Simulation summary

[HSE06@PBE] GaAl2As2P (11-20) surface [P3m1], 4.0 Å thick layer: theoretical bandgap = 2.69 eV
[MEAM (force field)] B2 NiMn (110) surface [Pm-3m], 16.3 Å thick layer: specific surface energy = 0.90 J/m²
[DFT (r2SCAN)] ordered Sn0.125Ge0.875 [Amm2], neutral V_Ge center (site 5 of 5), supercell of 32 atoms, under tin-rich conditions: energy of formation = 2.93 eV
[SevenNet-l3i5 (machine-learned potential)] ordered Na0.75Li0.25S (11-20) surface [P-6m2], 6.5 Å thick layer: specific surface energy = 0.32 J/m²